formula & symmetry & theory & remark & highest zone-center phonon [cm-1] \\
\hline
Ca2TiO4 & Pbca & r²SCAN & without LO-TO splitting & 814 \\
Ra$_2$SrCl$_6$ & I4/mmm & r2SCAN+rVV10 & without LO-TO splitting & 207 \\
RbSr$_3$SbO$_6$ & R$\bar{3}$c & r²SCAN & without LO-TO splitting & 587 \\
Bi$_2$S$_3$ & R$\bar{3}$m & r2SCAN+D4 & without LO-TO splitting & 268 \\